Calculated properties

Task: estimate the PET-MAD (on structures that it relaxed, not DFT) result for half-Heusler NiZnSb(111).
Answer: activation energy for dissociative chemisorption of NH₃(g) (ML potential energies and geometries) 0.40 eV and NH₃ dissociation barrier from the adsorbed state, with energies and relaxed structures from a machine-learned interatomic potential 1.22 eV

Q: What does PET-MAD (on structures that it relaxed, not DFT) give for Al2 Ba3 Ge2(001) (Immm)?
A: The activation energy for dissociative chemisorption of NH₃(g) (ML potential energies and geometries) is 0.32 eV and the NH₃ dissociation barrier from the adsorbed state, with energies and relaxed structures from a machine-learned interatomic potential is 0.85 eV.